optB88-vdW predicts that monoclinic titanium molybdenum germanide (TiMoGe4) (C2/m) has a density of states within about 0.4 eV of the Fermi energy of 0.401 states/eV per atom.
r2SCAN meta-GGA predicts that a neutral vacant selenium site (Vac_Se) (4-fold site) in triclinic chromium rhodium selenide (CrRh2Se4) (P-1) (28-atom cell) has a density of states within about 0.4 eV of the Fermi energy of 0.377 states/eV per atom, an electron spin polarization in an energy window around EF of -6.26 %, a total magnetic moment per cell of 0.459 Bohr magnetons and a highest spin moment of any atom of 3.453 Bohr magnetons.